Formula & Symmetry & Case & Method & Remark & Result \\
\hline
TaN & - & (10-10) film, about 8 Å thick, with Nb for the outermost Ta & PBE & - & average nearest-neighbor distance ⟨d$_{NN}$⟩ 2.094 Å; height difference Δz between the highest and lowest atoms 5.645 Å; first-neighbor distance from a substitutional site to the film's host atoms 2.077 Å \\
MnZnS$_{2}$ (11-20) & #156 & 5.8 Å thick & r2SCAN & not the ground state & average nearest-neighbor distance ⟨d$_{NN}$⟩ 2.305 Å; z$_{max}$ − z$_{min}$ of the slab's atomic positions 4.155 Å; shortest interatomic contact 2.243 Å \\
NaSnS$_{2}$ (11-20) & #166 & 7.7 Å thick & PBEsol & - & average nearest-neighbor distance ⟨d$_{NN}$⟩ 2.584 Å; z$_{max}$ − z$_{min}$ of the slab's atomic positions 5.804 Å; shortest interatomic contact 2.433 Å \\
TiS2 & I-42d & (110) surface, 5.7 Å film & PBEsol & doubtful: the cells may differ in a second way, such as a distortion that only some of them made, so their differences needn't come from the stated change & average nearest-neighbor distance ⟨d$_{NN}$⟩ 2.282 Å; z$_{max}$ − z$_{min}$ of the slab's atomic positions 3.166 Å; shortest interatomic contact 2.279 Å \\
Ni2B & I4/mcm & (100) surface, 4.9 Å film & r2SCAN & - & average nearest-neighbor distance ⟨d$_{NN}$⟩ 1.954 Å; z$_{max}$ − z$_{min}$ of the slab's atomic positions 3.900 Å; shortest interatomic contact 1.924 Å \\
GeCSi$_{6}$ (010) & #8 & 9.1 Å thick & r2SCAN & - & average nearest-neighbor distance ⟨d$_{NN}$⟩ 2.113 Å; z$_{max}$ − z$_{min}$ of the slab's atomic positions 8.210 Å; shortest interatomic contact 1.792 Å \\
HfTaNbC$_{3}$ (110) & #107 & 6.7 Å thick & r2SCAN & - & average nearest-neighbor distance ⟨d$_{NN}$⟩ 2.180 Å; z$_{max}$ − z$_{min}$ of the slab's atomic positions 4.614 Å; shortest interatomic contact 2.079 Å \\
ordered Cd$_{0.2}$Zn$_{0.8}$S$_{0.8}$Se$_{0.2}$ (11-20) & #160 & 5.9 Å thick & PBE & - & average nearest-neighbor distance ⟨d$_{NN}$⟩ 2.340 Å; z$_{max}$ − z$_{min}$ of the slab's atomic positions 4.798 Å; shortest interatomic contact 2.269 Å \\
ilmenite MgSnO$_{3}$ (0001) & - & 13.9 Å thick & LDA & - & average nearest-neighbor distance ⟨d$_{NN}$⟩ 1.993 Å; z$_{max}$ − z$_{min}$ of the slab's atomic positions 12.20 Å; shortest interatomic contact 1.883 Å \\
Hf$_{2}$ZrC$_{3}$ (10-10) & #164 & 5.7 Å thick & PBE & - & average nearest-neighbor distance ⟨d$_{NN}$⟩ 2.142 Å; z$_{max}$ − z$_{min}$ of the slab's atomic positions 4.346 Å; shortest interatomic contact 2.128 Å \\
ordered Mg$_{0.75}$Cd$_{0.25}$ & - & thin (111)-oriented layer, approx. thickness 13 Å, Li instead of the outermost Cd & PBEsol & - & average nearest-neighbor distance ⟨d$_{NN}$⟩ 3.102 Å; height difference Δz between the highest and lowest atoms 10.43 Å; first-neighbor distance from a substitutional site to the film's host atoms 3.115 Å \\
CsKS (110) & #216 & 5.5 Å thick & PBEsol & - & average nearest-neighbor distance ⟨d$_{NN}$⟩ 3.122 Å; z$_{max}$ − z$_{min}$ of the slab's atomic positions 3.507 Å; shortest interatomic contact 3.019 Å \\